Simulation summary

| Formula | System | Method | Remark | EA [eV] |
|---|---|---|---|---|
| Hf₃TiS₈ | ultrathin sheet, biaxial strain ε∥ = +3% | r²SCAN | - | 5.66 |
| SnSe | sheet, +6% biaxial strain in its plane | GGA-PBEsol | - | 3.78 |
| Sn2SSe | sheet | GGA-PBEsol | - | 3.40 |
| SnZnSe₂ | ultrathin sheet, biaxial strain ε∥ = +2.4% | LDA | doubtful | 4.78 |
| In₃GaTe₄ | ultrathin sheet | r²SCAN | doubtful | 3.99 |
| Ge₂SeTe | ultrathin sheet, uniaxial strain of +3% parallel to the shortest primitive vector | MS0 | - | 3.79 |
| AgAs₂BiSe₆ | ultrathin sheet | GGA-PBEsol | doubtful | 4.96 |
| TiSn₃Se₈ | ultrathin sheet, uniaxial ΔL/L0 = -0.75% along the in-plane direction orthogonal to a shortest lattice vector | MS0 | - | 5.68 |
| Bi₂O₂ClBr | ultrathin sheet | LDA | - | 4.83 |
| CdSnSeTe | sheet, +2% biaxial strain in its plane | GGA-PBEsol | doubtful | 4.63 |
| SnSSe | ultrathin sheet | HSE06@PBE | doubtful | 5.18 |
| cadmium(II) bromide | ultrathin sheet | r²SCAN | - | 3.69 |
| ScGeBiTe₄ | ultrathin sheet, biaxial strain ε∥ = +0.75% | WC | doubtful | 4.94 |
| hafnium disulphide | ultrathin sheet | r²SCAN | - | 5.03 |
| gadolinium(III) iodide | ultrathin sheet | PBEsol+U | - | 4.03 |
| GeBiSbTe₄ | ultrathin sheet, biaxial strain ε∥ = +1.2% | HLE17 | doubtful | 6.15 |